Calculations on rhombohedral Cu2Be3O4 (R-3m, No. 166) with r2SCAN+U yield a shear modulus of 70 GPa and a Young's modulus of 181 GPa.